We ran r2SCAN+rVV10 on the (01-1) face of ReSeS (rhenium selenide sulfide) (P-1) and found that its surface energy σ is 0.65 J m-2.

We ran vdW-DF3-opt2 on HgTc2O8 (P-3) and found that its density is 4.52 g cm⁻³ and its energy relative to the most stable decomposition products is -13 meV/atom.

When ordered Mg0.5Zn0.5O (P4/nmm) is calculated with r2SCAN meta-GGA, the atomic volume is 9.5 Å³/atom.

We ran r2SCAN meta-GGA on the (10-11) surface of Sc2ReTc3 (P63/mmc) and found that its surface energy σ is 2.52 J m-2.